1. Ca3Sn (Pm-3m, cubic): PBEsol+D3(BJ) formation enthalpy -0.56 eV atom⁻¹
2. wurtzite InP (P63mc), -2.4% uniaxial strain along [11-20]: HSE06 frequency of the lowest Γ-point optical mode (negative values denote imaginary frequencies) 54.71 cm⁻¹
3. Hf2TeSe4S2 (C2, monoclinic): HSE06 (remark: doubtful: it includes the strain energy of another functional's geometry) formation enthalpy -1.03 eV atom⁻¹
4. SiGeTe2I2 (P-1, triclinic): PET-MAD-S 1.6+D3(BJ) (machine-learned potential) volume 36.1 Å^3/atom
5. corundum V2O3, -3% biaxial strain parallel to (10-10): optB88-vdW+U theoretical band gap 0.00 eV [expt.: unstrained V2O3 (monoclinic, C2/c): optical gap 0.66 eV (low-temperature insulating phase)]
6. BiSAt (P2_1/m, monoclinic), under uniaxial strain of +4.5% in the [100] direction: r²SCAN+D3(BJ) lattice parameter a 7.407 angstrom, unit-cell parameter b 4.194 angstrom, unit cell dimension c 7.273 angstrom, volumetric mass density 6.690 g cm⁻³, mean nearest-neighbor separation 2.880 angstrom, shortest At–X distance (X in the first shell) 3.314 angstrom
7. V2Rh2ZnIn (P4mm): optPBE-vdW mixing energy relative to VRhZn and VRhIn in the P4/nmm structure 35.38 meV atom⁻¹
8. Zr4GaN3 (Pm-3m, cubic): HSE06 (remark: without LO-TO splitting) highest phonon wavenumber at q = 0 (without LO–TO splitting) 425 cm⁻¹
9. ZnLaPtAu (R3m, rhombohedral): LDA (remark: doubtful: it includes the strain energy of another functional's geometry) formation enthalpy -0.73 eV atom⁻¹
10. Zn2Ga2O5 (R3m, rhombohedral), using the Cd2Ga2O5 cell parameters: r2SCAN theoretical lowest direct bandgap 1.077 eV
11. K2GeH6 (Fm-3m, cubic): HSE06 volumetric mass density 2.093 g cm⁻³, mean nearest-neighbor separation 1.939 angstrom, lattice parameter a 7.925 angstrom, avg. NN distance at the Ge site (6 neighbors) 1.688 angstrom
12. ordered VS1.5Te0.5 (P3m1, trigonal), using the Ge2S3Te cell parameters: r²SCAN+rVV10 electronic density of states near the Fermi level (within about 0.2 eV) 0.552 states/eV per atom, spin polarization near E_F 85.06 %, highest spin magnetic moment among all atomic sites 1.402 Bohr magnetons
13. Ag2GeTe2S (Cmc2_1, orthorhombic): PBE0 mixing energy relative to Ag2GeS3 and Ag2GeTe3 in the Cmc21 structure 35.3 meV atom⁻¹
14. LiAgTa2Se6 (R3, rhombohedral): MACE-MPA-0 (machine-learned potential) formation enthalpy -0.55 eV atom⁻¹
15. MgTaCo2 (P4/mmm, tetragonal), -0.8% biaxial strain parallel to (001): r2SCAN theoretical band gap 0.00 eV
16. Hg4BeSe4Te (Imm2, orthorhombic): r2SCAN volume 27.9 Å^3/atom